Calculated properties

When monoclinic TaVIr10 (C2/m) is calculated with PET-OMat-S (machine-learned potential), the compression modulus is 324 GPa. We ran DFT (PBEsol) on tetragonal Li2CuAsS4 (I-42m) and found that its compression modulus is 49 GPa.